Calculated properties

Compound, Space group, Case, Theory, Remark, Result
Sn2HfSiO6, R3, "sheet, 4 layers", r2SCAN+rVV10, -, mean NN distance 1.896 Å; thickness excluding van der Waals radii 24.81 Å; average interlayer distance d 6.826 Å
La6Ni4N6Sb3P, Amm2, -, PBEsol, -, cell volume per atom 17.2 A^3/atom
trirutile lithium hexafluorogermanate(0 0 1) surface, -, 8.8 Å thick layer, HISS, -, ionisation energy 11.07 eV
HgK₂Te₂(0 1 0) surface, "C2/m, no. 12", 14.1 Å thick layer, LDA, doubtful: it includes the strain energy of another functional's geometry, surface formation energy 0.16 J/m²
Hf₃S₂SeTe₃, "P31m, no. 157", "2D slab, 3-layer", r2SCAN+D3(BJ), -, EA 4.71 eV
BCo₆Ta₂, "Fm3̄m, no. 225", -, PBEsol, -, magnetization M 0.08 Bohr magnetons per atom
Fe₇Rh, "R3̄m, no. 166", "neutral Rh-site vacancy, calculated in a cell of 32 atoms", r2SCAN+rVV10, -, density of states within about 0.4 eV of the Fermi energy 0.667 states/eV per atom; DOS spin polarization near E_F -57.46 %; cell spin magnetic moment 79.87 μ_B; largest local spin magnetic moment μ_spin 2.988 μ_B
CuMg₄Zn, -, "(100) surface slab, ~13 Å thick", PBEsol, -, unit-cell edge length a 5.127 Å; b-axis length 6.559 Å; mean NN distance 2.669 Å; thickness excluding van der Waals radii 11.75 Å
AuCs₂O₄Pd(0 1 0) surface, "Amm2, no. 38", 7.8 Å thick layer, r2SCAN+D3(BJ), -, density of states within about 0.2 eV of the Fermi energy 0.730 states/eV per atom
CdHgMgTe₃, "Cm, no. 8", "Al substituting for Hg, 1 of 6 replaced", HSE06, -, theoretical maximum gap around the Fermi energy 1.434 eV; theoretical HOMO-LUMO energy gap ΔE_HL 0.000 eV
Ga₂MgSe₂Te₂, "P1, no. 1", -, r2SCAN, -, bulk elastic modulus 33 GPa
Hf₆MnPd₄Ti, "I4mm, no. 107", -, PBEsol, not the ground state, ΔH_f -0.41 eV per atom